| Formula | Functional | Remark | Migration barrier of the pair of substitutional Si and a vacancy on Ru sites [eV] |
|---|---|---|---|
| Si diffusion in bulk hcp Ru | r²SCAN | this method missed its lab check | 1.79 |